| crystal | system | theory | remark | classical hole-capture energy barrier from the crossing of the configuration-coordinate curves, initial charge 0 [eV] | nonradiative hole capture barrier in the Marcus approximation, charge state 0 before capture [eV] |
|---|---|---|---|---|---|
| monoclinic HfO<sub>2</sub> | H–La defect pair (H<sub>i</sub>–La<sub>Hf</sub>), total spin moment of 1 μB in the +1 charge state and 0 μB in the 0 charge state, with a metastable structure in the 0 charge state | DD-r2SCAN | the host also self-traps holes; from an extrapolated curve; such barriers missed their lab check, and real ones can be far lower | 0.01 | 0.03 |